When Sc3CuAu2Si3 (space group Amm2) is calculated with PET-OMAD-S (machine-learned potential), the formation energy from the elements is -0.81 eV atom⁻¹.
Measurements on HfO2 (phase not stated) find a formation enthalpy of -1140 kJ/mol (293 K). When rutile HfO₂ is calculated with DFT-LDA, the formation energy from the elements is -3.94 eV atom⁻¹.
We ran WC on PdAsP (space group Cc) (remark: doubtful: it includes the strain energy of another functional's geometry) and found that its formation energy from the elements is -0.36 eV atom⁻¹.
When Ge₃HfSi₂N₈ (space group C2) is calculated with LAK (remark: doubtful: it includes the strain energy of another functional's geometry), the formation energy from the elements is -0.67 eV atom⁻¹.